DFT results

tetragonal Al1 Hf1 Y1 (P4/nmm, #129) by DFT (r2SCAN) -> C_abs/V of a small sphere in water (400–700 nm) 24 μm²/μm³, C_abs/V of a small sphere in water (700–1350 nm) 5.2 μm²/μm³
rhombohedral La1 O8 Rh4 (R3̄m, #166) by DFT (r2SCAN) -> bulk modulus B0 119 GPa
tetragonal Ag6 Ga2 Y1 (P4/mmm, #123) by DFT (r2SCAN) -> energy width ΔE of the hyperbolic window 0.00 eV, ⟨ε2^inter⟩ (800–2500 nm) 46
monoclinic KGdW₂O₈ by DFT (r2SCAN) -> electron occupation of the 5d subshell per tungsten atom 3.1, centre of gravity of the occupied W 5d states with respect to the top of the valence band -3.74 eV, electron occupation of the 2p subshell per oxygen atom 4.8, centre of gravity of the occupied O 2p states with respect to the top of the valence band -1.99 eV